Calculated properties

- GaInN$_2$ [P3m1], (11$\bar{2}$0) facet, 8.4 Å film: HSE06@PBE E$_{vac}$ − E$_{CBM}$ 4.4 eV
- Hf$_2$S$_3$Se$_3$ [Pm], 2D sheet, 1 layer: vdW-DF-C09 (remark: doubtful) E$_{vac}$ − E$_{CBM}$ 5.4 eV
- Ga$_6$SSe$_2$Te$_3$, 2D sheet: PBE (remark: doubtful) E$_{vac}$ − E$_{CBM}$ 4.0 eV
- SiC [P-6m2], sheet, 3 layers: r²SCAN E$_{vac}$ − E$_{CBM}$ 3.0 eV; vs experiment: SiC (4H, P63mc): electron affinity = 3.7 eV
- β-cristobalite O$_2$Si [I$\bar{4}$2d], (110) facet, 5.3 Å film: r²SCAN E$_{vac}$ − E$_{CBM}$ 2.9 eV; vs experiment: O2Si (phase not stated): electron affinity = 0.9 eV
- CdO, (001)-oriented film, about 12 Å thick, with Mg for the outermost Cd: HSE06 E$_{vac}$ − E$_{CBM}$ 4.1 eV
- antifluorite Li$_2$Te, (110) facet, 11.5 Å film: PBEsol E$_{vac}$ − E$_{CBM}$ 2.6 eV
- Al$_2$B$_2$N$_3$P [Cm], (010) facet, 4.0 Å film: PBEsol E$_{vac}$ − E$_{CBM}$ 4.5 eV
- Hg6Si2O7, sheet: PBEsol E$_{vac}$ − E$_{CBM}$ 3.6 eV
- Au$_2$O$_3$ [Fdd2], (010) facet, 6.4 Å film: PBEsol E$_{vac}$ − E$_{CBM}$ 6.4 eV
- cubic AsGa, (110) facet, 6.1 Å film: HSE06@PBE E$_{vac}$ − E$_{CBM}$ 4.5 eV; vs experiment: electron affinity = 4.05 eV (single crystal, (110) face, cleaved surface)
- columbite O$_2$Ti, (001) facet, 9.8 Å film: HSE06 E$_{vac}$ − E$_{CBM}$ 4.0 eV; vs experiment: O2Ti (phase not stated): electron affinity = 4.1 eV (from conduction band minimum versus vacuum)
- AlInN$_2$ [Pmc2$_1$], (010) facet, 5.8 Å film: HSE06@PBE E$_{vac}$ − E$_{CBM}$ 3.8 eV
- GaVS4 [Cmcm], (110) surface, 16.9 Å film: PBEsol E$_{vac}$ − E$_{CBM}$ 3.8 eV
- Al$_2$As$_3$Ga [I$\bar{4}$m2], (100) facet, 8.0 Å film: PBEsol E$_{vac}$ − E$_{CBM}$ 4.3 eV
- In$_2$SSe [P$\bar{3}$m1], 2D sheet, 1 layer: PBE+D3(BJ) (remark: doubtful) E$_{vac}$ − E$_{CBM}$ 4.6 eV
- HLiO [P4/nmm], 2D sheet, 3 layers: HSE06@PBE E$_{vac}$ − E$_{CBM}$ 0.8 eV
- AlCu$_2$InO$_4$ [P$\bar{3}$m1], (11$\bar{2}$0) facet, 7.8 Å film: PW91 E$_{vac}$ − E$_{CBM}$ 4.3 eV
- CdMgS$_4$Zn$_2$ [P3m1], (11$\bar{2}$0) facet, 5.9 Å film: HSE06@PBE E$_{vac}$ − E$_{CBM}$ 3.2 eV
- cotunnite HfO2 [Pnma], (001) surface, 6.5 Å film: r²SCAN E$_{vac}$ − E$_{CBM}$ 2.6 eV; vs experiment: HfO2 (phase not stated): electron affinity = 2.5 eV
- AlGaPSb [P3m1], (11$\bar{2}$0) facet, 4.1 Å film: HSE06 E$_{vac}$ − E$_{CBM}$ 3.6 eV
- HgNa$_2$O$_2$ [I4/mmm], (100) facet, 5.2 Å film: PBE E$_{vac}$ − E$_{CBM}$ 3.3 eV
- Si2CGe [Cm], (010) surface, 8.6 Å film: PBE E$_{vac}$ − E$_{CBM}$ 4.8 eV
- SnGeSe2 [Pmc21], sheet, 1 layer: LDA (remark: doubtful) E$_{vac}$ − E$_{CBM}$ 4.1 eV
- AsGa$_2$InP$_2$ [Imm2], (010) facet, 12.0 Å film: r²SCAN E$_{vac}$ − E$_{CBM}$ 4.4 eV
- STeZn$_2$ [R3m], (11$\bar{2}$0) facet, 8.1 Å film: HSE06@PBE E$_{vac}$ − E$_{CBM}$ 3.3 eV
- Ba$_2$OS [P3m1], (11$\bar{2}$0) facet, 6.9 Å film: PBE E$_{vac}$ − E$_{CBM}$ 1.7 eV
- S$_6$Sn$_2$Ti [C2/m], 2D sheet, 2 layers: r²SCAN+rVV10 E$_{vac}$ − E$_{CBM}$ 5.9 eV
- BaCdFP [P4/nmm], (100) facet, 6.4 Å film: HSE06@PBE E$_{vac}$ − E$_{CBM}$ 2.7 eV
- zinc-blende GaN [F-43m], (110) surface, 14.6 Å film: WC E$_{vac}$ − E$_{CBM}$ 4.1 eV; vs experiment: GaN (P63mc): electron affinity = 4.11 eV
- cubic GaP, (110) facet, 15.4 Å film: r²SCAN E$_{vac}$ − E$_{CBM}$ 4.2 eV; vs experiment: electron affinity = 3.45 eV (single crystal, (110) face, cleaved surface, approximate preliminary value, photoemission)
- rock-salt FRb, (001) facet, 8.6 Å film: PBE E$_{vac}$ − E$_{CBM}$ 0.9 eV